Simulation summary

We ran r²SCAN on a neutral V_{In} center (site 1 of 2) in ordered Sc0.125In0.375Al0.5N in C2, no. 5 (32-atom cell) (remark: doubtful: the cell, or its vacuum, may be too small for this result) and found that its net magnetic moment of the simulation cell (spin only) is 1 Bohr magnetons and its maximum spin magnetic moment on a single atom is 0.630 Bohr magnetons.
When a neutral Ga_{As} center (site 4 of 6) in As6Ga5In2Sb in R3m, no. 160 (42-atom cell) is calculated with r²SCAN (remark: doubtful: the moment doesn't fit the electron count, so bands are partly filled on this k-mesh), the net magnetic moment of the simulation cell (spin only) is 0.649 Bohr magnetons and the maximum spin magnetic moment on a single atom is 0.083 Bohr magnetons.
When Nb substituting for In (site 1 of 2) in monoclinic InVO4 in C2/m (25% Nb) is calculated with r²SCAN, the net magnetic moment of the simulation cell (spin only) is 2 Bohr magnetons and the maximum spin magnetic moment on a single atom is 0.593 Bohr magnetons.
When a Se_{I} center (site 2 of 2) in ordered NaBr0.2I0.8 in I4/mmm, no. 139 (1 in 12) is calculated with r²SCAN, the net magnetic moment of the simulation cell (spin only) is 1 Bohr magnetons and the maximum spin magnetic moment on a single atom is 0.696 Bohr magnetons.
When a neutral Mg_{Si} center (site 1 of 2) in magnesium metasilicate (MgSiO3) in Imm2, no. 44 (30-atom cell) is calculated with r²SCAN+rVV10, the net magnetic moment of the simulation cell (spin only) is 2 Bohr magnetons and the maximum spin magnetic moment on a single atom is 0.320 Bohr magnetons.
We ran GGA-PBEsol on a Co_{Nb} center in lithium niobite (LiNbO2) in P63/mmc, no. 194 (5.56% Co) and found that its net magnetic moment of the simulation cell (spin only) is 3.999 Bohr magnetons and its maximum spin magnetic moment on a single atom is 2.393 Bohr magnetons.
When a Sn_{As} center (site 2 of 2) in AsIn3N2 in P3m1, no. 156 (1 in 6) is calculated with r²SCAN (remark: doubtful), the net magnetic moment of the simulation cell (spin only) is 0.125 Bohr magnetons and the maximum spin magnetic moment on a single atom is 0.028 Bohr magnetons.
We ran LDA on a Pt_{Al} center in delafossite copper aluminum dioxide in R-3m, no. 166 (1 in 16) and found that its net magnetic moment of the simulation cell (spin only) is 1 Bohr magnetons and its maximum spin magnetic moment on a single atom is 0.462 Bohr magnetons.
We ran GGA-PBEsol on Ni substituting for Cu (site 3 of 4) in Ag2Cu4Al in R3m (25% Ni) (remark: doubtful) and found that its net magnetic moment of the simulation cell (spin only) is 0.185 Bohr magnetons and its maximum spin magnetic moment on a single atom is 0.188 Bohr magnetons.
We ran HSE on a vanadium dopant on a molybdenum site in cesium scandium double molybdate (CsScMo2O8) in P-3m1, no. 164 (1 in 6) and found that its net magnetic moment of the simulation cell (spin only) is 1 Bohr magnetons and its maximum spin magnetic moment on a single atom is 0.582 Bohr magnetons.
When ferric niobate (FeNbO4) in C2/m, no. 12 is calculated with GGA-PBEsol, the net magnetic moment of the simulation cell (spin only) is 30 Bohr magnetons and the maximum spin magnetic moment on a single atom is 3.825 Bohr magnetons.
We ran r²SCAN on Nb substituting for Si in thortveitite (Sc2Si2O7) in C2/m (1 in 8) and found that its net magnetic moment of the simulation cell (spin only) is 1 Bohr magnetons and its maximum spin magnetic moment on a single atom is 0.415 Bohr magnetons.
When a Li_{Zn} center in ordered Mg0.5Zn0.5O in I-42d, no. 122 (under +0.75% of biaxial strain in the (001) plane, 25% Li) is calculated with vdW-DF, the net magnetic moment of the simulation cell (spin only) is 0.939 Bohr magnetons and the maximum spin magnetic moment on a single atom is 0.151 Bohr magnetons.
We ran r²SCAN on a neutral Vac_{V} center in O4SbV in I41md, no. 109 (24-atom cell) and found that its net magnetic moment of the simulation cell (spin only) is 3 Bohr magnetons and its maximum spin magnetic moment on a single atom is 0.900 Bohr magnetons.
When a Sb_{Zr} center in AgF11FeZr2 in C2/m, no. 12 (1 in 4) is calculated with r²SCAN+rVV10, the net magnetic moment of the simulation cell (spin only) is 9 Bohr magnetons and the maximum spin magnetic moment on a single atom is 3.926 Bohr magnetons.
When a K_{Sr} center in BLiO3Sr in P21/c, no. 14 (1 in 4) is calculated with PBEsol+D3(BJ), the net magnetic moment of the simulation cell (spin only) is 0.992 Bohr magnetons and the maximum spin magnetic moment on a single atom is 0.161 Bohr magnetons.